{"compound": "Fe₇Ni", "space_group": "No. 47", "method": "PET-OMat-S (machine-learned potential)", "lowest optical phonon at the zone centre (negative if imaginary) [cm⁻¹]": 96.03}
{"compound": "C₂₈H₂₄N₂O₄S₄", "space_group": "No. 2", "method": "rVV10", "lowest optical phonon at the zone centre (negative if imaginary) [cm⁻¹]": 46.45}
{"compound": "TaMoNiAl", "space_group": "No. 216", "method": "SOGGA", "lowest optical phonon at the zone centre (negative if imaginary) [cm⁻¹]": 167.6}
{"compound": "PbGeSi₃", "space_group": "No. 44", "method": "PET-OMat-S (machine-learned potential)", "lowest optical phonon at the zone centre (negative if imaginary) [cm⁻¹]": 43.24}
{"compound": "Fe₃InSn₂", "space_group": "No. 191", "method": "DFT (PBEsol)", "remark": "not the ground state", "lowest optical phonon at the zone centre (negative if imaginary) [cm⁻¹]": 82.84}
{"compound": "SnSbSe₂", "space_group": "No. 11", "method": "SevenNet-l3i5 (machine-learned potential)", "lowest optical phonon at the zone centre (negative if imaginary) [cm⁻¹]": 23.97}
{"compound": "UFe₄C₄", "space_group": "No. 87", "method": "SevenNet-l3i5 (machine-learned potential)", "lowest optical phonon at the zone centre (negative if imaginary) [cm⁻¹]": 97.12}
{"compound": "PtS", "space_group": "No. 131", "system": "under biaxial strain of +1.5% in the (001) plane, other dimensions fixed", "method": "DFT (PBEsol)", "lowest optical phonon at the zone centre (negative if imaginary) [cm⁻¹]": 105.8}
{"compound": "Sn₃C₆Si₅", "space_group": "No. 160", "method": "PET-MAD-S 1.6 (machine-learned potential)", "lowest optical phonon at the zone centre (negative if imaginary) [cm⁻¹]": 13.28}
{"compound": "cubic perovskite BaSiO₃", "space_group": "No. 221", "method": "DFT (PBEsol)", "remark": "doubtful: two programs disagree under PBEsol", "lowest optical phonon at the zone centre (negative if imaginary) [cm⁻¹]": 158.8}
{"compound": "Ta₆ON₅", "space_group": "No. 139", "method": "SevenNet-0 (machine-learned potential)", "lowest optical phonon at the zone centre (negative if imaginary) [cm⁻¹]": 52.35}
{"compound": "Nb₆CrOsRu₄", "space_group": "No. 71", "method": "PET-OMat-S (machine-learned potential)", "lowest optical phonon at the zone centre (negative if imaginary) [cm⁻¹]": 63.40}
{"compound": "FeCuSi", "space_group": "No. 194", "method": "PET-OMat-S (machine-learned potential)", "remark": "not the ground state", "lowest optical phonon at the zone centre (negative if imaginary) [cm⁻¹]": 72.25}
{"compound": "TiMnAu₄Zn₂", "space_group": "No. 123", "method": "PET-OMat-S (machine-learned potential)", "lowest optical phonon at the zone centre (negative if imaginary) [cm⁻¹]": -25.68}
{"compound": "C6H3F3", "space_group": "C2/c", "system": "at 6 GPa", "method": "r2SCAN+D3(BJ)", "lowest optical phonon at the zone centre (negative if imaginary) [cm⁻¹]": 55.55}
{"compound": "KSnBi", "space_group": "No. 186", "method": "DFT (LDA)", "lowest optical phonon at the zone centre (negative if imaginary) [cm⁻¹]": 29.39}
{"compound": "COTe", "space_group": "R3m", "system": "+1% uniaxial strain along [11-20]", "method": "rVV10", "remark": "doubtful: the differences between the cells may be largely numerical noise or rounding", "lowest optical phonon at the zone centre (negative if imaginary) [cm⁻¹]": 79.95}
{"compound": "AuAlTe₂", "space_group": "No. 122", "method": "DFT (LDA)", "lowest optical phonon at the zone centre (negative if imaginary) [cm⁻¹]": 15.52}
{"compound": "In₇GaAs₄Sb₄", "space_group": "No. 6", "method": "PET-OMat-S (machine-learned potential)", "lowest optical phonon at the zone centre (negative if imaginary) [cm⁻¹]": 19.80}
{"compound": "Hf₃Zr₃CoSb₂", "space_group": "No. 189", "method": "SG4", "lowest optical phonon at the zone centre (negative if imaginary) [cm⁻¹]": 89.64}
{"compound": "galena (PbS)", "space_group": "No. 225", "system": "(110) biaxial strain, ε = +0.5%", "method": "PET-MAD-S 1.6 (machine-learned potential)", "lowest optical phonon at the zone centre (negative if imaginary) [cm⁻¹]": 64.46}
{"compound": "AgInSn", "space_group": "No. 216", "method": "DFT (LDA)", "lowest optical phonon at the zone centre (negative if imaginary) [cm⁻¹]": 79.01}
{"compound": "Hf₂SnS₂Se₄", "space_group": "No. 156", "method": "PET-OMat-S+D3(BJ) (machine-learned potential)", "lowest optical phonon at the zone centre (negative if imaginary) [cm⁻¹]": 20.92}
{"compound": "Sc₂CoAs", "space_group": "No. 38", "method": "hybrid DFT (HSE06)", "lowest optical phonon at the zone centre (negative if imaginary) [cm⁻¹]": 121.9}
{"compound": "C₈H₆O₄", "space_group": "No. 2", "system": "under 4 GPa", "method": "rVV10", "lowest optical phonon at the zone centre (negative if imaginary) [cm⁻¹]": 81.66}
{"compound": "Ge₆Si₅C₅", "space_group": "No. 8", "method": "SevenNet-0 (machine-learned potential)", "lowest optical phonon at the zone centre (negative if imaginary) [cm⁻¹]": 61.61}
{"compound": "Pb₂Zn₂SnSe₅", "space_group": "No. 160", "method": "PET-MAD-S 1.6 (machine-learned potential)", "remark": "doubtful: it relaxed to a cell whose proportions differ from the given one's by over 8%", "lowest optical phonon at the zone centre (negative if imaginary) [cm⁻¹]": -25.54}
{"compound": "NbAu₂Zn", "space_group": "No. 225", "method": "MACE-MPA-0 (machine-learned potential)", "lowest optical phonon at the zone centre (negative if imaginary) [cm⁻¹]": 71.03}
{"compound": "Mn₃Nb₂Ru₃", "space_group": "No. 65", "method": "PET-OMat-S (machine-learned potential)", "lowest optical phonon at the zone centre (negative if imaginary) [cm⁻¹]": 117.0}
{"compound": "Pd₄AuCuSn₂", "space_group": "No. 47", "method": "DFT (PBEsol)", "lowest optical phonon at the zone centre (negative if imaginary) [cm⁻¹]": 55.48}
{"compound": "TiCo3Ni2", "space_group": "Amm2", "method": "PET-OMat-S (machine-learned potential)", "lowest optical phonon at the zone centre (negative if imaginary) [cm⁻¹]": 104.9}
{"compound": "CdAuSb", "space_group": "P63mc", "method": "MACE-MPA-0 (machine-learned potential)", "lowest optical phonon at the zone centre (negative if imaginary) [cm⁻¹]": 37.37}